DFT results

We ran revTPSS on Ni₂NF (No. 115) (remark: doubtful) and found that its electronic DOS in a window of about ±0.2 eV centered on the Fermi energy is 0.352 states/eV per atom.
We ran RPBE on LaB2C2 (P4/mbm) and found that its electronic DOS in a window of about ±0.2 eV centered on the Fermi energy is 0.192 states/eV per atom.
We ran MS2 on SrCo2Ge2 (I4/mmm) and found that its electronic DOS in a window of about ±0.2 eV centered on the Fermi energy is 0.304 states/eV per atom.
When Sc₆GaTe₂ (No. 189) is calculated with DFT-LDA, the electronic DOS in a window of about ±0.2 eV centered on the Fermi energy is 1.229 states/eV per atom.